DFT results

crystal  case  method  remark  ¹⁸⁹Os anisotropic hyperfine parameter b (A∥ = a + 2b) [MHz]
diamond (carbon)  Os_C, charge -1, spin 1/2, about C3v symmetry, nucleus: Os with 12 C at 1.82 to 2.59 Å, part of the defect and with the most spin  PBEsol on HSE06 geometries  transition-metal guests' couplings missed their lab check; the orbital term is left out, and may be large; the isotropic part lacks core polarization  131
m-zirconia  Os_Zr, charge -1, spin 1/2, about C1 symmetry, nucleus: Os with 6 O at 2.01 to 2.21 Å, part of the defect and with the most spin  PBEsol on HSE06 geometries  transition-metal guests' couplings missed their lab check; the orbital term is left out, and may be large; the isotropic part lacks core polarization  -73.8
monoclinic hafnium oxide  Os_Hf, charge +1, spin 3/2, about C1 symmetry, nucleus: Os with 6 O at 1.89 to 2.05 Å, part of the defect and with the most spin  PBEsol on HSE06 geometries  transition-metal guests' couplings missed their lab check; the orbital term is left out, and may be large; the isotropic part lacks core polarization  6.43